First-principles data

- interstitial O near the Al2O3–GaAs(001) interface (Ga-terminated GaAs), 2.4 Å into the GaAs from interface 2, the lower cation-terminated (001) face of GaAs against Al2O3, bonded to 1 As + 1 Ga at charge 0, bonded to 4 Ga at charge -2: HSE06 (remark: one site in one model; one charge is only metastable; its depth differs with its charge; this method missed its lab check) transition level above valence band of GaAs (0/-1) 2.84 eV, transition level below conduction band of GaAs (0/-1) -1.59 eV, transition level above valence band of amorphous Al2O3 (0/-1) 5.61 eV, transition level below conduction band of amorphous Al2O3 (0/-1) -0.18 eV, transition level above valence band of GaAs (0/-2) 1.49 eV, transition level below conduction band of GaAs (0/-2) -0.24 eV